Q: What does r2SCAN on HSE06 geometries give for Sb on N's site in wurtzite AlN [P63mc] (charge +2, spin 1, about Cs symmetry, nucleus: Sb with 4 Al at 2.44 to 2.56 Å, part of the defect and with the most spin) (remark: the isotropic part lacks core polarization; in a test radical the isotropic part was over 25% off the all-electron value)?
A: The isotropic ¹²¹Sb hyperfine coupling a is -91.6 MHz and the axial ¹²¹Sb hyperfine coupling b (A∥ = a + 2b) is -226 MHz.